Simulation summary

We ran HSE06+SOC on the AlxGa1−xAs (x = 0.4375)/AlxGa1−xAs (x = 0.5625) interface, (001) orientation, at the in-plane lattice constant of GaAs and found that its electron barrier from the first layer into the second is -0.035 eV, its hole barrier from the first layer into the second is 0.076 eV, its theoretical first layer's gap is 1.916 eV and its theoretical second layer's gap is 1.956 eV. We ran r²SCAN with HSE06 band edges on the interface between Zr and CdSe(000-1) (remark: this method failed a lab check: a barrier's change between two contacts on one III–V crystal; this method failed a lab check: a barrier's change between two nitrides or other such compounds on Si or Ge) and found that its electron barrier is -0.10 eV and its hole barrier is 1.51 eV. When boron substituted for germanium or silicon at the interface between SiO2 and the Si0.75Ge0.25(001) substrate (at a coverage of 1.66 × 10¹⁴ atoms cm⁻²) is calculated with DFT-HSE06 (remark: includes band bending; an idealized interface; this method failed its lab check), the potential step from the dopant (rise of SiO2's bands against Si0.75Ge0.25's) is 0.48 eV. We ran r²SCAN+rVV10 with HSE06 band edges on the hexagonal C(0001)/Te(10-10) contact (remark: this method failed a lab check: a barrier's change between two metals on one substrate) and found that its electron barrier is 0.31 eV and its hole barrier is 0.10 eV.